* I3PbTl (I4/mcm): DFT (LDA) lowest optical phonon at the zone centre (negative if imaginary) -37.65 cm⁻¹
* B2CrMn (Amm2): DFT-HSE06 lowest optical phonon at the zone centre (negative if imaginary) 200.4 cm⁻¹
* Pb4S3Se3Zn2 (C2/m): MACE-MPA-0 (machine-learned potential) lowest optical phonon at the zone centre (negative if imaginary) -76.84 cm⁻¹
* Co2Ni2Ru (R-3m), +1.6% biaxial strain in the (0001) plane: DFT-r2SCAN lowest optical phonon at the zone centre (negative if imaginary) 79.69 cm⁻¹